DFT results

BiSb3Se2Te2S2 (Cm) by PBE+D3(BJ) → formation energy referenced to the Cm phases of BiSb3Se2Te4 and BiSb3Se2S4 34.56 meV/atom